Compound  Symmetry  System  Functional  Remark  Result
CaPt3B  #187  neutral Pt_B center, 30-site supercell  r2SCAN meta-GGA  -  mean outward shift of the defect site's first shell of neighbours 0.402 Å; largest shift of a host atom 0.506 Å
LiCu3MnSe4  #215  neutral v_Mn center, 36-site supercell  DFT (PBEsol)  -  mean outward shift of the defect site's first shell of neighbours -0.024 Å; largest shift of a host atom 0.080 Å
Zr3Co2In3  P31m  neutral Zr-on-Co antisite, 24-atom cell  r2SCAN meta-GGA  -  mean outward shift of the defect site's first shell of neighbours 0.122 Å; largest shift of a host atom 0.174 Å
Al6P2AsSb3  #156  neutral P_As center, 48-site supercell  DFT (PBEsol)  -  mean outward shift of the defect site's first shell of neighbours -0.059 Å; largest shift of a host atom 0.081 Å
CaRhN  P42/mmc  neutral N vacancy, 24-atom cell  r2SCAN meta-GGA  -  mean outward shift of the defect site's first shell of neighbours -0.014 Å; largest shift of a host atom 0.093 Å
PbCdSTe  Pmm2  neutral Cd vacancy, 32-atom cell  r2SCAN+rVV10  -  mean outward shift of the defect site's first shell of neighbours 0.071 Å
Ga5AlP2As4  #25  neutral As_Ga center (site 4 of 5), 24-site supercell  r2SCAN meta-GGA  -  mean outward shift of the defect site's first shell of neighbours 0.127 Å; largest shift of a host atom 0.130 Å
FeCo2  #123  neutral Co_Fe center, 24-site supercell  r2SCAN meta-GGA  -  mean outward shift of the defect site's first shell of neighbours -0.004 Å; largest shift of a host atom 0.019 Å
Zr4RuRh  P4/mmm  neutral Zr-on-Rh antisite, 24-atom cell  r2SCAN meta-GGA  -  mean outward shift of the defect site's first shell of neighbours 0.061 Å; largest shift of a host atom 0.065 Å
HfCoSn  #190  neutral Hf_Co center (10-fold site), 36-site supercell  DFT (PBEsol)  -  mean outward shift of the defect site's first shell of neighbours 0.099 Å; largest shift of a host atom 0.147 Å
LaSc2O4  Fd-3m  neutral Sc-on-La antisite, 56-atom cell  r2SCAN meta-GGA  -  mean outward shift of the defect site's first shell of neighbours -0.233 Å; largest shift of a host atom 0.233 Å
Ga5Al2As5Sb2  #8  neutral v_As center (site 4 of 5), 42-site supercell  r2SCAN meta-GGA  -  mean outward shift of the defect site's first shell of neighbours -0.218 Å; largest shift of a host atom 0.561 Å
K3BiAs6Se12  #147  neutral Se_As center, 44-site supercell  r2SCAN meta-GGA  -  mean outward shift of the defect site's first shell of neighbours 0.294 Å; largest shift of a host atom 0.605 Å
ZrNbGe2Sb2  #99  neutral Nb_Zr center, 24-site supercell  r2SCAN meta-GGA  -  mean outward shift of the defect site's first shell of neighbours -0.036 Å; largest shift of a host atom 0.048 Å
MnFe2Ni  P3m1  neutral Fe-on-Ni antisite, 36-atom cell  r2SCAN meta-GGA  doubtful: the cells may differ in a second way, such as a distortion that only some of them made, so their differences needn't come from the stated change  mean outward shift of the defect site's first shell of neighbours 0.026 Å; largest shift of a host atom 0.185 Å
CaAuZnGa2  #44  neutral v_Ga center (5-fold site), 25-site supercell  r2SCAN meta-GGA  -  mean outward shift of the defect site's first shell of neighbours -0.154 Å; largest shift of a host atom 0.210 Å
Sc4In2AlN7  #8  neutral v_Sc center (site 1 of 4), 42-site supercell  r2SCAN meta-GGA  -  mean outward shift of the defect site's first shell of neighbours 0.143 Å; largest shift of a host atom 0.215 Å
Ba3Ir4In4  #121  neutral Ir_In center, 33-site supercell  r2SCAN meta-GGA  -  mean outward shift of the defect site's first shell of neighbours -0.119 Å; largest shift of a host atom 0.151 Å
SbTeCl  #156  neutral v_Cl center, 27-site supercell  r2SCAN+D3(BJ)  -  mean outward shift of the defect site's first shell of neighbours -0.128 Å; largest shift of a host atom 0.249 Å
Sc6InS4  P21/m  neutral Sc vacancy (3-fold site), 44-atom cell  r2SCAN meta-GGA  -  mean outward shift of the defect site's first shell of neighbours -0.007 Å; largest shift of a host atom 0.280 Å
ordered AlP0.5As0.5  #12  neutral v_As center, 32-site supercell  r2SCAN meta-GGA  -  mean outward shift of the defect site's first shell of neighbours 0.096 Å; largest shift of a host atom 0.122 Å
Au5Ag4Zn4  #2  neutral Au_Ag center, 26-site supercell  r2SCAN meta-GGA  -  mean outward shift of the defect site's first shell of neighbours -0.009 Å; largest shift of a host atom 0.097 Å
SrMg3SnN4  #8  neutral v_Mg center (site 3 of 3), 27-site supercell  r2SCAN meta-GGA  -  mean outward shift of the defect site's first shell of neighbours 0.188 Å; largest shift of a host atom 0.328 Å
In6N2P3Sb  #6  neutral In_P center (site 1 of 3), 24-site supercell  r2SCAN meta-GGA  -  mean outward shift of the defect site's first shell of neighbours 0.190 Å; largest shift of a host atom 0.317 Å
Ge2Si5C5Sn2  R3m  neutral Ge-on-Sn antisite (site 1 of 2), 42-atom cell  r2SCAN meta-GGA  -  mean outward shift of the defect site's first shell of neighbours -0.147 Å; largest shift of a host atom 0.150 Å
AgCN4H4  #2  neutral v_H center (site 4 of 4), 40-site supercell  r2SCAN+D3(BJ)  -  mean outward shift of the defect site's first shell of neighbours 0.117 Å; largest shift of a host atom 0.278 Å
MgCoNi2C  #123  neutral Mg_Co center, 30-site supercell  r2SCAN meta-GGA  -  mean outward shift of the defect site's first shell of neighbours 0.163 Å; largest shift of a host atom 0.163 Å
Mg2ScSn  #123  neutral v_Sc center, 32-site supercell  r2SCAN meta-GGA  -  mean outward shift of the defect site's first shell of neighbours -0.076 Å; largest shift of a host atom 0.146 Å
K3NaZn2Sn2  #6  neutral v_Na center, 32-site supercell  r2SCAN meta-GGA  -  mean outward shift of the defect site's first shell of neighbours -0.040 Å; largest shift of a host atom 0.780 Å
InAl3P2As2  #6  neutral v_Al center (site 2 of 3), 32-site supercell  r2SCAN meta-GGA  -  mean outward shift of the defect site's first shell of neighbours -0.228 Å; largest shift of a host atom 0.778 Å
Sc4GeSe3  #139  neutral v_Se center (site 1 of 2), 32-site supercell  r2SCAN meta-GGA  -  mean outward shift of the defect site's first shell of neighbours 0.003 Å; largest shift of a host atom 0.030 Å
ZrCo3Si2  #12  neutral v_Si center (7-fold site), 36-site supercell  r2SCAN meta-GGA  doubtful  mean outward shift of the defect site's first shell of neighbours -0.148 Å; largest shift of a host atom 0.290 Å